Computed values

Sn:Hf₀.₅Zr₀.₅O₂ in the antipolar Pbca phase, 18.8 cation% Sn, stress-free, one quasi-random Hf13Zr13Sn6O64 cell by HSE06 on r2SCAN+rVV10 geometries (remark: not checked against measurements) => HOMO energy relative to the polar Pca2_1 phase, anion-aligned -0.10 eV, CBM relative to the polar Pca21 phase's CBM, anion-aligned -0.16 eV
antipolar orthorhombic (Pbca) HfO2 with Yb on 12.5% of the cation sites and compensating vacancies on 3.12% of the O sites, stress-free, one quasi-random Hf28Yb4O62 cell by HSE06 on r2SCAN+rVV10 geometries (remark: not checked against measurements; 4f levels left out) => HOMO energy relative to the polar Pca2_1 phase, anion-aligned -0.09 eV, CBM relative to the polar Pca21 phase's CBM, anion-aligned -0.06 eV
Lu:Hf₀.₅Zr₀.₅O₂ in the antipolar Pbca phase, 6.25 cation% Lu, with compensating V_O on 1.56% of O sites, stress-free, one quasi-random Hf15Zr15Lu2O63 cell by HSE06 on r2SCAN+rVV10 geometries (remark: not checked against measurements) => HOMO energy relative to the polar Pca2_1 phase, anion-aligned -0.10 eV, CBM relative to the polar Pca21 phase's CBM, anion-aligned 0.02 eV
monoclinic (P21/c) Hf0.5Zr0.5O2 with uncompensated vacancies on 1.56% of the O sites, stress-free, one quasi-random Hf16Zr16O63 cell by HSE06 on r2SCAN+rVV10 geometries (remark: not checked against measurements) => HOMO energy relative to the polar Pca2_1 phase, anion-aligned -0.05 eV, CBM relative to the polar Pca21 phase's CBM, anion-aligned -0.08 eV
non-polar orthorhombic (Pbcn) HfO2 with Lu on 12.5% of the cation sites and Nb on 12.5% of the cation sites, stress-free, one quasi-random Hf24Lu4Nb4O64 cell by HSE06 on r2SCAN+rVV10 geometries (remark: not checked against measurements) => HOMO energy relative to the polar Pca2_1 phase, anion-aligned -0.35 eV, CBM relative to the polar Pca21 phase's CBM, anion-aligned 0.27 eV
Bi:ZrO₂ in the antipolar Pbca phase, 18.8 cation% Bi, with compensating V_O on 4.69% of O sites, stress-free, one quasi-random Zr26Bi6O61 cell by HSE06 on r2SCAN+rVV10 geometries (remark: not checked against measurements; a more distorted form of the stress-free polar phase is lower) => HOMO energy relative to the polar Pca2_1 phase, anion-aligned 0.17 eV, CBM relative to the polar Pca21 phase's CBM, anion-aligned -0.07 eV
charge-compensated Yb-doped HfO₂, space group Pbcn (No. 60), 6.25% cation-site doping, 1.56% of O sites vacant, stress-free, one quasi-random Hf30Yb2O63 cell by HSE06 on r2SCAN+rVV10 geometries (remark: not checked against measurements; 4f levels left out) => HOMO energy relative to the polar Pca2_1 phase, anion-aligned -0.30 eV, CBM relative to the polar Pca21 phase's CBM, anion-aligned -0.04 eV
yttrium and fluorine co-doped monoclinic HfO₂ (P21/c) with cation-site and anion-site dopant fractions of 6.25% and 3.12% respectively, stress-free, one quasi-random Hf30Y2O62F2 cell by HSE06 on r2SCAN+rVV10 geometries (remark: not checked against measurements) => HOMO energy relative to the polar Pca2_1 phase, anion-aligned 0.03 eV, CBM relative to the polar Pca21 phase's CBM, anion-aligned -0.30 eV
tetragonal (P42/nmc) Hf0.5Zr0.5O2 with S on 3.12% of the anion sites, stress-free, one quasi-random Hf16Zr16O62S2 cell by HSE06 on r2SCAN+rVV10 geometries (remark: not checked against measurements; the tetragonal cell is distorted, and is tetragonal only on average) => HOMO energy relative to the polar Pca2_1 phase, anion-aligned -0.25 eV, CBM relative to the polar Pca21 phase's CBM, anion-aligned 0.04 eV
antipolar Pbca Hf₀.₅Zr₀.₅O₂ co-doped with 6.25% La and 6.25% Al on the cation sublattice and charge-compensated by 3.12% vacancies on the O sublattice, stress-free, one quasi-random Hf14Zr14La2Al2O62 cell by HSE06 on r2SCAN+rVV10 geometries (remark: not checked against measurements; the polar phase is strongly distorted) => HOMO energy relative to the polar Pca2_1 phase, anion-aligned -0.02 eV, CBM relative to the polar Pca21 phase's CBM, anion-aligned 0.10 eV
Sr-doped monoclinic ZrO₂ (P21/c) with Sr on 9.38% of cation sites and charge-compensating vacancies on 4.69% of O sites, stress-free, one quasi-random Zr29Sr3O61 cell by HSE06 on r2SCAN+rVV10 geometries (remark: not checked against measurements) => HOMO energy relative to the polar Pca2_1 phase, anion-aligned -0.07 eV, CBM relative to the polar Pca21 phase's CBM, anion-aligned -0.10 eV
antipolar orthorhombic (Pbca) Hf0.5Zr0.5O2 with Y on 3.12% of the cation sites, Ga on 3.12% of the cation sites and compensating vacancies on 1.56% of the O sites, stress-free, one quasi-random Hf15Zr15YGaO63 cell by HSE06 on r2SCAN+rVV10 geometries (remark: not checked against measurements) => HOMO energy relative to the polar Pca2_1 phase, anion-aligned -0.15 eV, CBM relative to the polar Pca21 phase's CBM, anion-aligned 0.08 eV
Gd/Ta-codoped ZrO₂ in the antipolar Pbca phase, 6.25 cation% Gd and 6.25 cation% Ta, stress-free, one quasi-random Zr28Gd2Ta2O64 cell by HSE06 on r2SCAN+rVV10 geometries (remark: not checked against measurements; 4f levels left out) => HOMO energy relative to the polar Pca2_1 phase, anion-aligned -0.11 eV, CBM relative to the polar Pca21 phase's CBM, anion-aligned -0.16 eV
non-polar orthorhombic (Pbcn) HfO2 with Co on 6.25% of the cation sites and compensating vacancies on 3.12% of the O sites, stress-free, one quasi-random Hf30Co2O62 cell by HSE06 on r2SCAN+rVV10 geometries (remark: not checked against measurements) => HOMO energy relative to the polar Pca2_1 phase, anion-aligned 0.28 eV, CBM relative to the polar Pca21 phase's CBM, anion-aligned 0.04 eV
tetragonal (P42/nmc) ZrO2 with Y on 6.25% of the cation sites, Gd on 6.25% of the cation sites and compensating vacancies on 3.12% of the O sites, stress-free, one quasi-random Zr28Y2Gd2O62 cell by HSE06 on r2SCAN+rVV10 geometries (remark: not checked against measurements; a more distorted form of the stress-free polar phase is lower; 4f levels left out) => HOMO energy relative to the polar Pca2_1 phase, anion-aligned -0.03 eV, CBM relative to the polar Pca21 phase's CBM, anion-aligned 0.55 eV
non-polar orthorhombic (Pbcn) HfO2 with Y on 6.25% of the cation sites and compensating vacancies on 1.56% of the O sites, with the dopants filling adjacent cation planes in turn, normal to the polar phase's b axis, stress-free, Hf30Y2O63 cell by HSE06 on r2SCAN+rVV10 geometries (remark: not checked against measurements) => HOMO energy relative to the polar Pca2_1 phase, anion-aligned -0.29 eV, CBM relative to the polar Pca21 phase's CBM, anion-aligned -0.12 eV
tetragonal Hf₀.₅Zr₀.₅O₂:Si (P42/nmc, Si at 3.12% of cations), stress-free, one quasi-random Zr16Hf15SiO64 cell by HSE06 on r2SCAN+rVV10 geometries (remark: not checked against measurements) => HOMO energy relative to the polar Pca2_1 phase, anion-aligned -0.14 eV, CBM relative to the polar Pca21 phase's CBM, anion-aligned 0.18 eV
Ba-doped monoclinic HfO₂ (P21/c) with Ba on 9.38% of cation sites and charge-compensating vacancies on 4.69% of O sites, stress-free, one quasi-random Hf29Ba3O61 cell by HSE06 on r2SCAN+rVV10 geometries (remark: not checked against measurements; a more distorted form of the stress-free polar phase is lower) => HOMO energy relative to the polar Pca2_1 phase, anion-aligned -0.01 eV, CBM relative to the polar Pca21 phase's CBM, anion-aligned -0.17 eV
tetragonal (P42/nmc) HfO2 with Al on 12.5% of the cation sites and compensating vacancies on 3.12% of the O sites, with the dopants filling adjacent cation planes in turn, normal to the polar phase's a axis, stress-free, Hf28Al4O62 cell by HSE06 on r2SCAN+rVV10 geometries (remark: not checked against measurements; the tetragonal cell is distorted, and is tetragonal only on average) => HOMO energy relative to the polar Pca2_1 phase, anion-aligned -0.06 eV, CBM relative to the polar Pca21 phase's CBM, anion-aligned 0.20 eV
monoclinic (P21/c) Hf0.5Zr0.5O2 with Ga on 6.25% of the cation sites and Ta on 6.25% of the cation sites, stress-free, one quasi-random Hf14Zr14Ga2Ta2O64 cell by HSE06 on r2SCAN+rVV10 geometries (remark: not checked against measurements) => HOMO energy relative to the polar Pca2_1 phase, anion-aligned 0.04 eV, CBM relative to the polar Pca21 phase's CBM, anion-aligned -0.22 eV
tetragonal (P42/nmc) HfO2 with Cd on 6.25% of the cation sites and compensating vacancies on 3.12% of the O sites, stress-free, one quasi-random Hf30Cd2O62 cell by HSE06 on r2SCAN+rVV10 geometries (remark: not checked against measurements; the tetragonal cell is distorted, and is tetragonal only on average) => HOMO energy relative to the polar Pca2_1 phase, anion-aligned -0.09 eV, CBM relative to the polar Pca21 phase's CBM, anion-aligned 0.45 eV
La/Ta-codoped HfO₂ in the antipolar Pbca phase, 6.25 cation% La and 6.25 cation% Ta, stress-free, one quasi-random Hf28La2Ta2O64 cell by HSE06 on r2SCAN+rVV10 geometries (remark: not checked against measurements) => HOMO energy relative to the polar Pca2_1 phase, anion-aligned -0.02 eV, CBM relative to the polar Pca21 phase's CBM, anion-aligned -0.10 eV
Ce:Hf₀.₅Zr₀.₅O₂ in the antipolar Pbca phase, 9.38 cation% Ce, stress-free, one quasi-random Zr15Hf14Ce3O64 cell by HSE06 on r2SCAN+rVV10 geometries (remark: not checked against measurements) => HOMO energy relative to the polar Pca2_1 phase, anion-aligned -0.11 eV, CBM relative to the polar Pca21 phase's CBM, anion-aligned 0.01 eV
P21/c monoclinic phase of ZrO₂ with La dopants on 3.12% of cation sites and Ta co-dopants on 3.12%, stress-free, one quasi-random Zr30LaTaO64 cell by HSE06 on r2SCAN+rVV10 geometries (remark: not checked against measurements) => HOMO energy relative to the polar Pca2_1 phase, anion-aligned -0.04 eV, CBM relative to the polar Pca21 phase's CBM, anion-aligned -0.12 eV